| Crystal | Symmetry | System | Theory | Remark | Result |
|---|---|---|---|---|---|
| AgCuAl6 | Fm-3m | - | HSE06 | doubtful | electronic density of states near the Fermi level (within about 0.2 eV) 0.333 states/eV per atom |
| VW₃ | #71 | - | r2SCAN | - | electronic density of states near the Fermi level (within about 0.2 eV) 0.393 states/eV per atom; average band velocity magnitude at E_F 7.105 10⁵ m/s; direction-averaged Drude plasma frequency 6.546 eV; direction-averaged ρλ 10.07 10⁻¹⁶ Ω m²; total energy with respect to the Fm3̄m structure 6.25 meV atom⁻¹ |
| Pt₂AuAl | #123 | - | r2SCAN+rVV10 | - | electronic density of states near the Fermi level (within about 0.2 eV) 0.135 states/eV per atom |
| Mg₃IrNi₂In₃ | #189 | - | optPBE-vdW | - | electronic density of states near the Fermi level (within about 0.2 eV) 0.433 states/eV per atom |
| Pt2Ge | P63/mmc | on the lattice of Ni2Ge | WC | - | electronic density of states near the Fermi level (within about 0.2 eV) 0.411 states/eV per atom |
| Au3Ag2 | Immm | - | LDA (VWN) | - | electronic density of states near the Fermi level (within about 0.2 eV) 0.267 states/eV per atom |
| HfSi₂ | #180 | - | r2SCAN+rVV10 | - | electronic density of states near the Fermi level (within about 0.2 eV) 0.326 states/eV per atom |
| Ba2Sb | Fm-3m | on the lattice of Ba2As | r2SCAN | - | electronic density of states near the Fermi level (within about 0.2 eV) 0.640 states/eV per atom; average band velocity magnitude at E_F 3.824 10⁵ m/s |
| Y₂SiSe | #141 | - | PBEsol | - | electronic density of states near the Fermi level (within about 0.2 eV) 0.220 states/eV per atom; G_VRH 48.23 GPa; polycrystalline Young's modulus (Hill) 119.6 GPa; single-crystal elastic constant C11 194.9 GPa; single-crystal elastic constant C12 20.39 GPa; single-crystal elastic constant C13 20.21 GPa |
| Ti₃WAl₂ | #123 | - | HSE06 | - | electronic density of states near the Fermi level (within about 0.2 eV) 0.379 states/eV per atom |
| Ti₃Si | #139 | - | MS2 | - | electronic density of states near the Fermi level (within about 0.2 eV) 0.831 states/eV per atom; average band velocity magnitude at E_F 2.759 10⁵ m/s |
| Cu₃Au₂Sn | #12 | -3% biaxial strain in the (010) plane, other dimensions held | LDA | doubtful: it relaxed to a cell whose proportions differ from the given one's by over 8% | electronic density of states near the Fermi level (within about 0.2 eV) 0.264 states/eV per atom; strain energy per atom 29.53 meV atom⁻¹; average in-plane stress (tensile positive) -11.62 GPa |
| SrW2Si2C | P4/mmm | - | HSE06 | - | electronic density of states near the Fermi level (within about 0.2 eV) 0.284 states/eV per atom; G_VRH 120.2 GPa; polycrystalline Young's modulus (Hill) 290.6 GPa; single-crystal elastic constant C11 416.6 GPa; single-crystal elastic constant C12 87.06 GPa; single-crystal elastic constant C13 71.86 GPa |
| TiPtSSe3 | P3m1 | - | r2SCAN | - | electronic density of states near the Fermi level (within about 0.2 eV) 0.150 states/eV per atom |
| MoPd₂ | #71 | - | r2SCAN | - | electronic density of states near the Fermi level (within about 0.2 eV) 0.659 states/eV per atom; average band velocity magnitude at E_F 4.797 10⁵ m/s; direction-averaged Drude plasma frequency 5.633 eV; direction-averaged ρλ 8.670 10⁻¹⁶ Ω m² |
| ScAuGe | #186 | +1% uniaxial strain along [11-20] | HSE06 | - | electronic density of states near the Fermi level (within about 0.2 eV) 0.206 states/eV per atom; strain energy per atom 0.785 meV atom⁻¹; σ (uniaxial, tension positive) 1.382 GPa |
| ScZr3 | Pmm2 | on the lattice of YZr3 | HSE06 | doubtful: the average over energy may be far from the value at the Fermi level itself, and can even change the other way | electronic density of states near the Fermi level (within about 0.2 eV) 0.612 states/eV per atom; average band velocity magnitude at E_F 3.598 10⁵ m/s |
| Zr₃Ni₂Ga | #123 | - | r2SCAN | - | electronic density of states near the Fermi level (within about 0.2 eV) 0.806 states/eV per atom; direction-averaged Drude plasma frequency 3.877 eV; Drude ħω_p (ab-plane component) 4.156 eV; c-axis Drude plasma frequency 3.247 eV; direction-averaged ρλ 12.75 10⁻¹⁶ Ω m²; (ρλ)_ab 10.66 10⁻¹⁶ Ω m² |
| LiZrCu4 | F-43m | +4.5% shear strain between [110] and [001] | PBEsol | - | electronic density of states near the Fermi level (within about 0.2 eV) 0.585 states/eV per atom; strain energy per atom 5.732 meV atom⁻¹; shear stress σ_s 3.030 GPa |
| IrPt₂Al₂ | #164 | at 20 GPa | r2SCAN+rVV10 | - | electronic density of states near the Fermi level (within about 0.2 eV) 0.203 states/eV per atom |
| V₃W₅ | #229 | - | HSE06 | - | electronic density of states near the Fermi level (within about 0.2 eV) 0.536 states/eV per atom |
| Sn2P2TeSe | Imm2 | - | LDA | - | electronic density of states near the Fermi level (within about 0.2 eV) 0.423 states/eV per atom |
| CaY₂Pt₃ | #123 | - | OFR2 | - | electronic density of states near the Fermi level (within about 0.2 eV) 0.472 states/eV per atom |
| Ta₃Ru₄Cu | #47 | - | rev-vdW-DF2 | - | electronic density of states near the Fermi level (within about 0.2 eV) 0.340 states/eV per atom |
| RuPdZn₂ | #225 | - | r2SCAN | - | electronic density of states near the Fermi level (within about 0.2 eV) 0.671 states/eV per atom; average band velocity magnitude at E_F 4.971 10⁵ m/s; direction-averaged Drude plasma frequency 6.250 eV; direction-averaged ρλ 7.489 10⁻¹⁶ Ω m² |
| Si3CGe2 | I-4m2 | - | r2SCAN-L | - | electronic density of states near the Fermi level (within about 0.2 eV) 0.041 states/eV per atom |
| Cu3Al5 | Cmm2 | - | revTPSS | doubtful | electronic density of states near the Fermi level (within about 0.2 eV) 0.318 states/eV per atom |
| TaPt₂ | #63 | - | PBEsol | - | electronic density of states near the Fermi level (within about 0.2 eV) 0.442 states/eV per atom; direction-averaged Drude plasma frequency 4.176 eV; direction-averaged ρλ 15.77 10⁻¹⁶ Ω m² |
| Ti₃MoC₂As₂ | #156 | - | r2SCAN | - | electronic density of states near the Fermi level (within about 0.2 eV) 0.235 states/eV per atom |
| Fr₂WOCl₅ | #107 | +2% biaxial strain in the (001) plane | HSE06 | doubtful: the average over energy may be far from the value at the Fermi level itself, and can even change the other way | electronic density of states near the Fermi level (within about 0.2 eV) 0.537 states/eV per atom |
| Cu₂In | #129 | - | r2SCAN+SOC | - | electronic density of states near the Fermi level (within about 0.2 eV) 0.363 states/eV per atom |
| ZrMoV₄ | #216 | - | r2SCAN | - | electronic density of states near the Fermi level (within about 0.2 eV) 1.424 states/eV per atom; direction-averaged Drude plasma frequency 2.821 eV; direction-averaged ρλ 12.17 10⁻¹⁶ Ω m² |